[r²SCAN] Sc16RuMo7O48 in Fmmm (remark: the magnetic order is undecided): largest local moment = 1.09 Bohr magnetons, magnetic polarization J = 0.03 T, energy by which FM order is favored over the best competing order = 0.0 meV per magnetic atom
[HSE06] TlCr3O8 in C2/m: largest local moment = 2.37 Bohr magnetons, magnetic polarization J = 0.00 T, energy by which FM order is favored over the best competing order = -7 meV per magnetic atom